First-principles data

## cubic PuH₂ (No. 225)
r²SCAN results
ε1 at 633 nm: 0.59
imaginary part of the relative permittivity at 633 nm: 9.8

## trigonal CaY₂S₃ (No. 164)
r²SCAN results
ε1 at 633 nm: -5.8
imaginary part of the relative permittivity at 633 nm: 3.8

## hexagonal YPdIn (No. 189)
r²SCAN results
ε1 at 633 nm: 1.1
imaginary part of the relative permittivity at 633 nm: 15

## tetragonal Fe₃Ir (No. 123)
r²SCAN results
ε1 at 633 nm: 0.63
imaginary part of the relative permittivity at 633 nm: 22

## HgZnF6 (P-1)
r²SCAN results
ε1 at 633 nm: 3.0
imaginary part of the relative permittivity at 633 nm: 5.8

## monoclinic Ag₂ZnGa₃ (No. 12)
r²SCAN results
ε1 at 633 nm: -29
imaginary part of the relative permittivity at 633 nm: 20

## orthorhombic Nb₅Pt (No. 65)
r²SCAN results
ε1 at 633 nm: -12
imaginary part of the relative permittivity at 633 nm: 34

## SrCdBi2 (I4/mmm)
r2SCAN+rVV10 results
ε1 at 633 nm: 14
imaginary part of the relative permittivity at 633 nm: 12

## tetragonal NiPdPtZn (No. 119)
r²SCAN results
ε1 at 633 nm: -3.7
imaginary part of the relative permittivity at 633 nm: 28

## monoclinic PtAg₂Au₆ (No. 12)
r²SCAN results
ε1 at 633 nm: -11
imaginary part of the relative permittivity at 633 nm: 10

## tetragonal HfPt₂Cu (No. 123)
r²SCAN results
ε1 at 633 nm: 12
imaginary part of the relative permittivity at 633 nm: 21

## TiTc4Al (Cmmm)
r²SCAN results
ε1 at 633 nm: 22
imaginary part of the relative permittivity at 633 nm: 38

## Sr7Al13 (P-3m1)
r²SCAN results
ε1 at 633 nm: -1.3
imaginary part of the relative permittivity at 633 nm: 18

## tetragonal La₂PdCu₃Zn₄ (No. 115)
r²SCAN results
ε1 at 633 nm: -13
imaginary part of the relative permittivity at 633 nm: 13

## YTaIr (Imma)
r²SCAN results
ε1 at 633 nm: 1.4
imaginary part of the relative permittivity at 633 nm: 23

## tetragonal Pt₂AuZn₃ (No. 123)
r²SCAN results
ε1 at 633 nm: -11
imaginary part of the relative permittivity at 633 nm: 9.6